First-principles data

With r2SCAN+rVV10, we obtain for CaSnAs [P4/nmm] an imaginary part of the interband dielectric function at 0.5 eV of 2.8, an imaginary part of the interband dielectric function at 0.75 eV of 2.8, an imaginary part of the interband dielectric function at 1 eV of 5.3, an imaginary part of the interband dielectric function at 1.25 eV of 12, an imaginary part of the interband dielectric function at 1.5 eV of 6.4 and an imaginary part of the interband dielectric function at 2 eV of 9.4.
With r2SCAN, we obtain for V4Mn5Al [P4/mmm] an imaginary part of the interband dielectric function at 0.5 eV of 44, an imaginary part of the interband dielectric function at 0.75 eV of 28, an imaginary part of the interband dielectric function at 1 eV of 19, an imaginary part of the interband dielectric function at 1.25 eV of 18, an imaginary part of the interband dielectric function at 1.5 eV of 25 and an imaginary part of the interband dielectric function at 2 eV of 17.
Calculations on Sc8Ti [I4/mmm] with r2SCAN yield an imaginary part of the interband dielectric function at 0.5 eV of 67, an imaginary part of the interband dielectric function at 0.75 eV of 43, an imaginary part of the interband dielectric function at 1 eV of 29, an imaginary part of the interband dielectric function at 1.25 eV of 24, an imaginary part of the interband dielectric function at 1.5 eV of 19 and an imaginary part of the interband dielectric function at 2 eV of 13.
With r2SCAN, we obtain for Ca5LaIn6 [Cmmm] an imaginary part of the interband dielectric function at 3 eV of 8.4 and an imaginary part of the interband dielectric function at 5 eV of 4.2.
Calculations on ScMg4Ga5 [P4/mmm] with r2SCAN yield an imaginary part of the interband dielectric function at 0.5 eV of 146, an imaginary part of the interband dielectric function at 0.75 eV of 98, an imaginary part of the interband dielectric function at 1 eV of 62, an imaginary part of the interband dielectric function at 1.25 eV of 37, an imaginary part of the interband dielectric function at 1.5 eV of 24 and an imaginary part of the interband dielectric function at 2 eV of 16.
With r2SCAN, we obtain for Tm2NiSn6 [Cmmm] an imaginary part of the interband dielectric function at 3 eV of 18 and an imaginary part of the interband dielectric function at 5 eV of 7.7.
With r2SCAN, we obtain for La4Pd3Sn [Pmm2] an imaginary part of the interband dielectric function at 3 eV of 11 and an imaginary part of the interband dielectric function at 5 eV of 7.4.
With r2SCAN, we obtain for CaIn4Ga2 [Cmmm] an imaginary part of the interband dielectric function at 3 eV of 11 and an imaginary part of the interband dielectric function at 5 eV of 2.2.
Calculations on ZrTaNbIr [F-43m] with r2SCAN yield an imaginary part of the interband dielectric function at 3 eV of 19 and an imaginary part of the interband dielectric function at 5 eV of 13.
Calculations on Sc2Pt5Au [Pbam] with r2SCAN yield an imaginary part of the interband dielectric function at 3 eV of 21 and an imaginary part of the interband dielectric function at 5 eV of 8.2.
With r2SCAN, we obtain for Ti3NbSn2N2 [P3m1] an imaginary part of the interband dielectric function at 3 eV of 12 and an imaginary part of the interband dielectric function at 5 eV of 9.8.
With r2SCAN, we obtain for Ba2RhPt3Ge4 [P-4m2] an imaginary part of the interband dielectric function at 3 eV of 6.9 and an imaginary part of the interband dielectric function at 5 eV of 6.7.
With r2SCAN, we obtain for Sc3AsN [Cmcm] an imaginary part of the interband dielectric function at 0.5 eV of 23, an imaginary part of the interband dielectric function at 0.75 eV of 20, an imaginary part of the interband dielectric function at 1 eV of 12, an imaginary part of the interband dielectric function at 1.25 eV of 13, an imaginary part of the interband dielectric function at 1.5 eV of 11 and an imaginary part of the interband dielectric function at 2 eV of 9.0.
Calculations on Y3Mg2RhIr2Zn [Amm2] with r2SCAN yield an imaginary part of the interband dielectric function at 3 eV of 14 and an imaginary part of the interband dielectric function at 5 eV of 6.7.
With r2SCAN+rVV10, we obtain for AuAsTe [P-1] an imaginary part of the interband dielectric function at 3 eV of 19 and an imaginary part of the interband dielectric function at 5 eV of 7.7.
With r2SCAN, we obtain for Ca2La3Rh2 [C2/m] an imaginary part of the interband dielectric function at 3 eV of 11 and an imaginary part of the interband dielectric function at 5 eV of 5.5.